Simulation summary

1. Ge in place of one Rh atom 3.3 Å below the Si-terminated MnP-type RhSi(011) surface, axes b < a < c: rev-vdW-DF2 (remark: this method missed its lab check on pure metals; a whole plane shifted sideways, so it may depend on the slab's size; metastable, as a structure with a displaced host atom lies lower) substitution energy (Ge taken from solid Ge, Rh returned to solid Rh) 2.69 eV
2. As in place of one Ru atom 4.2 Å below the Al/Ru-terminated RuAl(110) surface: BEEF-vdW on rescaled rev-vdW-DF2 geometries (remark: the same calculation in rev-vdW-DF2 missed its lab check on pure metals) substitution energy (As taken from gaseous AsH3 minus 3/2 H2, Ru returned to solid Ru) 0.66 eV
3. amorphous Ti42C17N41 with one Ti atom replaced by Mo, sample mean, one value per site: PBEsol on r2SCAN geometries (remark: not checked against measurements; a learned potential made the glass) substitution energy (against bulk Mo and bulk Ti) 2.08 eV
4. Al-terminated Al3Ti(110) surface with one Al atom at 4.0 Å depth replaced by Cl: BEEF-vdW on rescaled rev-vdW-DF2 geometries (remark: the same calculation in rev-vdW-DF2 missed its lab check on pure metals) substitution energy (Cl taken from gaseous HCl minus ½ H2, Al returned to solid Al) 1.87 eV
5. Nb_Si in CoSi(100) (Co/Si-terminated, site depth 3.0 Å): r2SCAN+rVV10 on rescaled rev-vdW-DF2 geometries (remark: the same calculation in rev-vdW-DF2 missed its lab check on pure metals; the slab may have a lower magnetic state; the clean slab may be magnetic) substitution energy (Nb taken from solid Nb, Si returned to solid Si) 1.50 eV
6. Sn on Ta's site in amorphous Ta50Si20N30, mean over sites: PBEsol on r2SCAN geometries (remark: not checked against measurements; a learned potential made the glass) substitution energy (against bulk Sn and bulk Ta) 2.55 eV
7. Ti_Si in NiSi(111) (Ni/Si-terminated, site depth 0.3 Å), shortest axis b, longest axis c, titanium relaxes out of the lattice site: BEEF-vdW on rescaled rev-vdW-DF2 geometries (remark: the same calculation in rev-vdW-DF2 missed its lab check on pure metals) substitution energy (Ti taken from solid Ti, Si returned to solid Si) -0.03 eV, segregation energy (from the like site 4.9 Å deep, negative if this site is favored) -0.50 eV
8. In in place of one Rh atom in the top plane of the Rh(110) surface: BEEF-vdW on rescaled rev-vdW-DF2 geometries (remark: the same calculation in rev-vdW-DF2 missed its lab check on pure metals) substitution energy (In taken from gaseous InH3 minus 3/2 H2, Rh returned to solid Rh) -3.82 eV, segregation energy (from the like site 5.2 Å deep, negative if this site is favored) -1.50 eV